Calculated properties

Compound	Symmetry	System	Theory	Remark	300 K emission peak width (FWHM) for capture of a VBM hole by the 0 charge state [eV]
Al7BN8	#8	Zr_{B} defect, atomically ordered alloy	DD-RSH-CAM	this method missed its lab check on levels	0.64